DFT results

[AM05] CeCr2CSi2 (P4/mmm), neutral C self-interstitial, cell size N_atoms = 24: electronic DOS in a window of about ±0.4 eV centered on the Fermi energy = 1.102 states/eV per atom, spin polarization P close to the Fermi level = 1.78 %, total magnetic moment per cell = 0.914 μB, maximum atom-resolved spin moment = 0.244 μB
[r²SCAN] D019 WCo3, substitutional As impurity at the W site, substituted fraction x = 1/6: electronic DOS in a window of about ±0.4 eV centered on the Fermi energy = 0.658 states/eV per atom, spin polarization P close to the Fermi level = -13.47 %, total magnetic moment per cell = 9.34 μB, maximum atom-resolved spin moment = 0.700 μB
[r²SCAN] Mo4CrW3Mn4Al4 (P-43m) (remark: not the ground state; doubtful): electronic DOS in a window of about ±0.4 eV centered on the Fermi energy = 0.601 states/eV per atom, spin polarization P close to the Fermi level = 20.42 %, polycrystalline shear modulus in the Voigt-Reuss-Hill approximation = 71.69 GPa, Hill Young's modulus E_H = 187.4 GPa, highest Γ-point phonon frequency of the simulation cell = 333.5 cm-1, maximum atom-resolved spin moment = 3.635 μB
[r2SCAN+D3(BJ)-ATM+SOC] La2Nb25C27 (R-3m), two solute atoms far from each other: electronic DOS in a window of about ±0.4 eV centered on the Fermi energy = 0.347 states/eV per atom
[HSE06+D3(BJ)] Nb4SeS (Imma): electronic DOS in a window of about ±0.4 eV centered on the Fermi energy = 0.399 states/eV per atom, energy of mixing ΔE_mix (reference states: Nb2Se and Nb2S, both in space group P4/nmm) = 10.81 meV per atom
[MS0] Ge3Si7C2 (Cm), neutral Si monovacancy (site 4 of 7), cell size N_atoms = 36: electronic DOS in a window of about ±0.4 eV centered on the Fermi energy = 0.155 states/eV per atom
[r²SCAN] Sc6PtCu5 (Cmmm): electronic DOS in a window of about ±0.4 eV centered on the Fermi energy = 0.657 states/eV per atom
[SCAN+rVV10] SrPdSb (P63/mmc): electronic DOS in a window of about ±0.4 eV centered on the Fermi energy = 0.659 states/eV per atom
[r²SCAN] Mg14CrGa (P-6m2), neutral H at an interstitial site, cell size N_atoms = 32: electronic DOS in a window of about ±0.4 eV centered on the Fermi energy = 0.335 states/eV per atom, spin polarization P close to the Fermi level = -7.68 %, total magnetic moment per cell = 8.327 μB, maximum atom-resolved spin moment = 4.038 μB
[r²SCAN] U2PN2 (P-3m1), Sb substituting for P, 1 in 6: electronic DOS in a window of about ±0.4 eV centered on the Fermi energy = 0.855 states/eV per atom, spin polarization P close to the Fermi level = 85.77 %, total magnetic moment per cell = 18 μB, maximum atom-resolved spin moment = 1.569 μB
[r²SCAN] Ba3Ca (C2/m), neutral Ba vacancy (site 1 of 3), 32-atom cell: electronic DOS in a window of about ±0.4 eV centered on the Fermi energy = 1.603 states/eV per atom
[r²SCAN] Au3Cu8 (C2/m): electronic DOS in a window of about ±0.4 eV centered on the Fermi energy = 0.287 states/eV per atom
[r²SCAN] W2Mo3AlN6 (P3m1): electronic DOS in a window of about ±0.4 eV centered on the Fermi energy = 0.554 states/eV per atom
[optB88-vdW] Mg12AuIn3 (P4/mmm), neutral Mg monovacancy (site 5 of 5), cell size N_atoms = 32 (remark: doubtful): electronic DOS in a window of about ±0.4 eV centered on the Fermi energy = 0.445 states/eV per atom
[GGA-PBEsol] CoAl3 (Cmcm), neutral Al-on-Co antisite, 24-atom cell: electronic DOS in a window of about ±0.4 eV centered on the Fermi energy = 0.338 states/eV per atom
[r²SCAN] Ca5SbP2 (I4/mcm), neutral Ca self-interstitial, cell size N_atoms = 32: electronic DOS in a window of about ±0.4 eV centered on the Fermi energy = 0.224 states/eV per atom
[optB88-vdW] Zr5Ru6Al (C2/m), substitutional Hf impurity at the Zr site (site 3 of 3), substituted fraction x = 1/10: electronic DOS in a window of about ±0.4 eV centered on the Fermi energy = 0.300 states/eV per atom
[PBEsol+SOC] NpTe (Pm-3m): electronic DOS in a window of about ±0.4 eV centered on the Fermi energy = 2.510 states/eV per atom, maximum atom-resolved spin moment = 3.907 μB, largest orbital moment magnitude on any atom = 3.329 μB
[HSE] D022 TaPd3, substitutional Mo impurity at the Pd site (site 1 of 2), substituted fraction x = 1/27: electronic DOS in a window of about ±0.4 eV centered on the Fermi energy = 0.332 states/eV per atom
[HSE] SrPd3Ga (P4/nmm): electronic DOS in a window of about ±0.4 eV centered on the Fermi energy = 0.276 states/eV per atom
[GGA-PBEsol] Ti2PtAl3 (P63/mmc), neutral Ti-on-Al antisite, 36-atom cell: electronic DOS in a window of about ±0.4 eV centered on the Fermi energy = 0.955 states/eV per atom, spin polarization P close to the Fermi level = -2.69 %, maximum atom-resolved spin moment = 0.235 μB
[DFT-LDA] Au4InBiSb2 (I4/mmm), neutral antisite In on the Bi sublattice, cell size N_atoms = 32: electronic DOS in a window of about ±0.4 eV centered on the Fermi energy = 0.460 states/eV per atom
[AM05] Ti8Ge4AlSnPb2 (C2/m): electronic DOS in a window of about ±0.4 eV centered on the Fermi energy = 0.638 states/eV per atom
[DFT-LDA] CaInGe (P63/mmc): electronic DOS in a window of about ±0.4 eV centered on the Fermi energy = 0.209 states/eV per atom
[GGA-PBEsol] Fr2CrSe2 (Ibam), Li substituting for Cr, 1 in 6: electronic DOS in a window of about ±0.4 eV centered on the Fermi energy = 0.428 states/eV per atom, spin polarization P close to the Fermi level = 99.70 %, total magnetic moment per cell = 19 μB, maximum atom-resolved spin moment = 3.397 μB
[MS-B86bl] ScAu5 (P-62m), substitutional Cd impurity at the Au site (next to 10 Au and 2 Sc), substituted fraction x = 1/30: electronic DOS in a window of about ±0.4 eV centered on the Fermi energy = 0.483 states/eV per atom
[r²SCAN] Ba3YHf2O9 (P-3m1): electronic DOS in a window of about ±0.4 eV centered on the Fermi energy = 0.686 states/eV per atom
[DFT-LDA] Zr3TaC2N2 (R-3m), neutral C monovacancy, cell size N_atoms = 32: electronic DOS in a window of about ±0.4 eV centered on the Fermi energy = 0.304 states/eV per atom
[GGA-PBEsol] Ba2IrO6 (Fm-3m), neutral Ba monovacancy, cell size N_atoms = 72: electronic DOS in a window of about ±0.4 eV centered on the Fermi energy = 0.534 states/eV per atom
[r²SCAN] Co2NiGa3 (P-3m1): electronic DOS in a window of about ±0.4 eV centered on the Fermi energy = 0.341 states/eV per atom, spin polarization P close to the Fermi level = 13.00 %, maximum atom-resolved spin moment = 1.123 μB
[OFR2] Y2Ge (P31m): electronic DOS in a window of about ±0.4 eV centered on the Fermi energy = 1.178 states/eV per atom
[r2SCAN+SOC] HfTiBi (Pnma), neutral antisite Bi on the Hf sublattice, cell size N_atoms = 24: electronic DOS in a window of about ±0.4 eV centered on the Fermi energy = 0.739 states/eV per atom